| crystal | space group | system | method | remark | κ_ph at T = 200 K [W/m·K] | κ_ph at T = 400 K [W/m·K] | κ_ph at T = 600 K [W/m·K] |
|---|---|---|---|---|---|---|---|
| 3C-SiC | F-43m | Ga on C's site, charge +1, 2 unpaired electrons, no free-carrier scattering, 1e20 defects/cm³ | HSE06 (partly with r2SCAN force constants) + T-matrix and Boltzmann transport | the same calculation in r2SCAN missed its lab check on dopants that give free carriers; the defect's scattering is probably a little low; leaves out scattering by the defect's spin or reorientation; may not be converged in the phonon mesh; rough, as its electronic state depends on the k-points | 229 | 142 | 106 |
| monoclinic HfO₂ | P2₁/c, monoclinic | arsenic-on-hafnium substitution, defect charge +1, conc. 1E20 cm-3, w/o free-carrier scattering, directional avg. | PBEsol (partly with r2SCAN force constants) + T-matrix and Boltzmann transport | the same calculation in r2SCAN missed its lab check on dopants that give free carriers; the defect's scattering is probably a little low; the host's anharmonic force constants fit less well than usual | 16.9 | 8.49 | 5.88 |
| GaSb | - | yttrium-on-gallium substitution, uncharged, Y shifted off its lattice site, akin to an interstitial next to a vacancy, 1E20 defects per cm³ | PBEsol (partly with r2SCAN force constants) + T-matrix and Boltzmann transport | the same calculation in r2SCAN missed its lab check; from a small supercell, whose images affect the defect strongly; the host's gap nearly or wholly closes in this functional | 12.4 | 7.54 | 5.50 |
| zinc-blende ZnSe | F-43m | N on Se's site, charge -1, no free-carrier scattering, 1e20 defects/cm³ | r2SCAN + T-matrix and Boltzmann transport | this method missed its lab check on dopants that give free carriers; the defect's scattering is probably a little low | 21.6 | 10.9 | 7.07 |
| ZnInGaO₄ | R3m, rhombohedral | rhenium-on-indium substitution, ordered structure, charge state +1, 3 unpaired electrons, phonon-carrier scattering neglected, defect concentration 1×10²⁰ cm⁻³, directionally averaged | r2SCAN + T-matrix and Boltzmann transport | this method missed its lab check on dopants that give free carriers; the defect's scattering is probably a little low; leaves out scattering by the defect's spin or reorientation; the real, disordered material conducts heat much less well | 37.7 | 16.0 | 10.1 |
| monoclinic Ga₂O₃ | - | vanadium-on-gallium substitution, octahedrally coordinated Ga site, q = +2, defect density 1e20 cm⁻³, without phonon-carrier scattering, orientation-averaged | HSE06 (partly with r2SCAN force constants) + T-matrix and Boltzmann transport | the same calculation in r2SCAN missed its lab check on dopants that give free carriers; the defect's scattering is probably a little low; the change in the bonds probably reaches beyond the atoms calculated | 19.3 | 9.81 | 6.75 |
| GaN | - | nickel-on-gallium substitution, charge state -1, 2 unpaired electrons, free-carrier scattering neglected, defect concentration 1 × 10²⁰ cm⁻³, directionally averaged | HSE06 (partly with r2SCAN force constants) + T-matrix and Boltzmann transport | the same calculation in r2SCAN missed its lab check on dopants that give free carriers; the defect's scattering is probably a little low; leaves out scattering by the defect's spin or reorientation; from a small supercell, whose images affect the defect strongly | 182 | 103 | 73.2 |